First-principles data

[LAK on r2SCAN geometries] a-In–Ga–Zn–O with cation ratio In:Ga:Zn = 1:4:1, O atom (bonded to 2 Ga and 1 Zn; 3.59 Å from the defect) at interstitial H (charge -1; as H on metal; nearest metals Ga at 1.7 Å, Zn at 1.9 Å, Zn at 2.6 Å, Ga at 3.1 Å and Ga at 3.3 Å) (remark: such values missed their lab check; a learned potential made the glass; usually not the lowest form at this charge): nuclear quadrupole coupling constant C_Q of ¹⁷O = 4.32 MHz